First-principles data

PBEsol gives Ga2ScY3Se6 [Cm, monoclinic] (biaxially strained by -0.8% in the (100) plane) a volume of 22.9 Å³ per atom. PBEsol predicts that Co2Ti2SiGe [P2_1/m, monoclinic] (under an applied pressure of 8 GPa) has a volume of 12.5 Å³ per atom. r²SCAN+D3(BJ) predicts that C8H4Cl2O2 [C2/c] has a volume of 12.1 Å³ per atom. PET-OMAD-S (machine-learned potential) predicts that InAu2Sb2 [P6_3/mmc, hexagonal] has a volume of 24.0 Å³ per atom.